## K<sub>4</sub>Ta<sub>3</sub>NbO<sub>12</sub> (space group Im-3m), Zr<sub>Ta</sub> defect, 1/6 substitution
OFR2 results
remark: doubtful
net spin moment of the cell: 0.317 μB
largest spin moment on one atom: 0.029 μB